Calculated properties

the gas-phase dissociative electron attachment e⁻ + POI2 → PI2 + O⁻ / ωB97M-V//ωB97X-D3(BJ) (remark: not checked against measurements) / reaction threshold energy from thermochemistry at 0 K 3.38 eV